ordered Ta₀.₅Nb₀.₅As₀.₅P₀.₅ (Imm2), +1.6% uniaxial strain along [010]
functional: r²SCAN
longest distance from Ta to its first shell of neighbours: 2.625 Å
mean transverse strain: -0.554 %

M'-lutetium tantalate (P2/c), +1.5% uniaxial strain along [010]
functional: r²SCAN
longest distance from Ta to its first shell of neighbours: 2.193 Å
mean transverse strain: -0.250 %

SnZnTa₂ (Pmmm), +0.8% biaxial strain in the (001) plane
functional: PBE
longest distance from Ta to its first shell of neighbours: 3.018 Å
strain normal to the (001) plane: -0.436 %

Ta₂ScYO₈ (P2), +1.6% biaxial strain in the (001) plane
functional: PBEsol
longest distance from Ta to its first shell of neighbours: 2.189 Å
strain normal to the (001) plane: -1.204 %

Ta2VNbO10 (Amm2), at 10 GPa
functional: PBE
longest distance from Ta to its first shell of neighbours: 2.004 Å
change in volume: -10.75 %

ordered Ta₀.₅Nb₀.₅RuCo (Imm2), -1.5% uniaxial strain along [010]
functional: r²SCAN
longest distance from Ta to its first shell of neighbours: 3.009 Å
mean transverse strain: 0.531 %

Ta2TiSi6 (C222), -2% uniaxial strain along [010]
functional: PBEsol
longest distance from Ta to its first shell of neighbours: 2.758 Å
mean transverse strain: 0.291 %

Mo₅TaN₆ (C2/m), at 4 GPa
functional: PBEsol
longest distance from Ta to its first shell of neighbours: 2.169 Å
change in volume: -1.045 %

TaPb₂ScO₆ (Amm2), -1% uniaxial strain along [001]
functional: PBEsol
longest distance from Ta to its first shell of neighbours: 1.962 Å
mean transverse strain: 0.222 %

TaTi2Al6 (C222), at 5 GPa
functional: r²SCAN
longest distance from Ta to its first shell of neighbours: 2.855 Å
change in volume: -4.023 %

NiCo₁₁Mo₂Ta₂ (Amm2)
functional: PBEsol
longest distance from Ta to its first shell of neighbours: 2.556 Å

Al₉NbTa₂ (Fmmm)
functional: PBE
longest distance from Ta to its first shell of neighbours: 2.889 Å

W₆Ta (Fmmm), -1% biaxial strain in the (010) plane
functional: PBE
longest distance from Ta to its first shell of neighbours: 2.786 Å
strain normal to the (010) plane: 0.864 %

TiWTaN₃ (Cm), +0.5% uniaxial strain along [010]
functional: PBE
longest distance from Ta to its first shell of neighbours: 2.219 Å
mean transverse strain: -0.107 %

VNb₄Ta₃N₈ (Cm), -1.2% biaxial strain in the (001) plane
functional: r²SCAN
longest distance from Ta to its first shell of neighbours: 2.253 Å
strain normal to the (001) plane: 0.508 %

ordered Ta₀.₂₅Nb₀.₇₅As₀.₅P₀.₅ (Pmm2), -1.2% uniaxial strain along [001]
functional: r²SCAN
longest distance from Ta to its first shell of neighbours: 2.606 Å
mean transverse strain: 0.317 %